Calculated properties

V_P-F complex near the interface of Al2O3 on In-terminated InP(001), 2.0 Å into the InP from interface 1, the upper cation-terminated (001) face of InP against Al2O3; TASK (remark: one site in one model; a metastable level in HSE06; includes a wider rearrangement of the stack; the same calculation in HSE06 missed its lab check); (-1/-2) charge transition level above the VBM of InP 1.65 eV